Calculated properties

hexagonal intermetallic BaCa3Pd in P6_3/mmc, #194 was studied in PET-MAD-S 1.6 (machine-learned potential), where its E_f equals -0.3 eV per atom.

Within LDA, Ca3ZnN in Pm-3m is found to have an E_f of -0.6 eV per atom.

C7NH3S in P1 was studied in vdW-DF3-opt2, where its E_f equals 0.0 eV per atom.

orthorhombic lanthanum oxide (LaO2) in Amm2, #38 was studied in MACE-MPA-0 (machine-learned potential), where its E_f equals -3.0 eV per atom.